DFT results

reaction Ta(HF)N* → TaN* + HF* on N-terminated ε-TaN(10-11) by r2SCAN+rVV10//rev-vdW-DF2 (remark: the same calculation in rev-vdW-DF2 missed its lab check; a reactant or product has no intact minimum) -> activation barrier from the adsorbed reactant 0.43 eV
orthorhombic Ta₃N₅, Y_Ta center, at the 4c position, 6 × N at ⟨d⟩ = 2.08 Å by r²SCAN (remark: this charge state isn't settled) -> distance from the Y atom to its nearest neighbour, N (charge +4) 2.23 Å, displacement of the Y atom from the lattice site (charge +4) 2.39 Å, distance from the Y atom to its nearest neighbour, N (charge +3) 2.19 Å, displacement of the Y atom from the lattice site (charge +3) 0.17 Å, distance from the Y atom to its nearest neighbour, N (charge +2) 2.27 Å, displacement of the Y atom from the lattice site (charge +2) 0.27 Å